Calculated properties

r2SCAN ΔSCF on r2SCAN+rVV10 geometries gives a surface Hf atom (bonded to 5 O, and to Cl of the adsorbate; 0.8 Å below the adsorbate-free surface's top heavy atom; one of 2 alike) beside reacted SiCl4 (split into Cl3Si (on Hf and O) and Cl (on Hf)) on clean m-HfO2(001) (coverage 0.95 per nm²) (remark: its lab check passed, but had no case like this; the surface is metastable, as it has a lower form; includes a rearrangement of the slab; its calibration, in a metal, may not carry over; other products may be lower; less sure for a transition metal in a compound) a Hf 4f7/2 core-level binding energy (CLBE, from the surface's pre-adsorption vacuum level, aligned to one measured peak) of 21.94 eV.